Within rev-vdW-DF2, atomic oxygen adsorbed on the Si–Ti-terminated (0001) surface of Ti5Si3 (the most weakly bound atom of an adsorbed layer of 10.4 O atoms/nm² (5 per cell), with the others left on the surface, most stable site) (remark: metastable, as a structure with one of the layer's atoms under the surface lies lower) is found to have a lowest of the three vibrational frequencies of O (host atoms fixed) of 425 cm^-1, an O local vibrational mode (LVM) frequency, middle of three, host frozen of 475 cm^-1 and a highest of three vibrational eigenfrequencies with only the O atom free to move of 626 cm^-1.
an adsorbed O atom on the Ir(111) surface (the most weakly bound atom of an adsorbed layer of 15.5 O atoms/nm² (9 per cell), with the others left on the surface, most stable site) was studied in rev-vdW-DF2 (remark: metastable, as a structure with a displaced host atom lies lower), where its lowest of the three vibrational frequencies of O (host atoms fixed) equals 450 cm^-1, its O local vibrational mode (LVM) frequency, middle of three, host frozen equals 451 cm^-1 and its highest of three vibrational eigenfrequencies with only the O atom free to move equals 496 cm^-1.